{"formula": "Zr5CuBi3", "sg": "P63/mcm", "case": "r2SCAN-relaxed structure", "xc": "PBEsol + Boltzmann transport with a constant mean free path", "remark": "not checked against measurements", "transverse orbital magnetoresistance Δρ/ρ (averaged over three axes, with field times mean free path at 100 T nm) [%]": 3.2, "transverse orbital magnetoresistance Δρ/ρ (averaged over three axes, with field times mean free path at 1000 T nm) [%]": 58, "longitudinal orbital magnetoresistance Δρ/ρ (averaged over three axes, with field times mean free path at 100 T nm) [%]": 1.5, "longitudinal orbital magnetoresistance Δρ/ρ (averaged over three axes, with field times mean free path at 1000 T nm) [%]": 21}